Simulation summary

compound & system & method & remark & infrared intensity (per cell, field normal to the surface) [km/mol] \\
\hline
amorphous SiO$_{2}$ surface with 4.1 OH groups per nm² & band of the symmetric C-H stretch of CH3 bonded to O (2 modes per cell) at the reacting site after the step O-H* + Si(nPr)(OMe)3 → O-Si(nPr)(OMe)2* + MeOH, 1.5 nm² supercell & rev-vdW-DF2 & not checked against measurements; one small patch, and a learned potential made the glass; the product may have lower forms & 23 \\